Calculated properties

formula; system; method; remark; result
monoclinic hafnium oxide; vacancy-sulfur pair (V(O)–S(O)), O sites: CN = 3 to Hf, d_avg = 2.08 Å, and CN = 3 to Hf, d_avg = 2.08 Å, M = 1 μB (q = +3), 0 μB (q = +2), metastable at q = +2; DD-r²SCAN; "it has rearranged away from the named sites; one charge is never the lowest (negative U); the host also self-traps holes; such values missed their lab check"; "vertical emission energy for radiative hole capture at charge state +2 0.47 eV; vertical absorption energy for exciting a valence band electron to the defect at charge +3 2.85 eV"
α-cristobalite SiO2(101) with 4.9 single silanols per nm²; "O atom (in Cl3HMoO2; bonded to O and Mo) of the adsorbed product of the step O-MoCl4* + H2O2 → O-MoCl3(OOH)* + HCl (earlier: MoCl5 binds at O-H and loses Cl as HCl), coverage 0.61 per nm²"; r²SCAN on r²SCAN+rVV10 geometries; the product may have lower forms; Bader atomic charge q(O) in the electronic ground state -0.42 e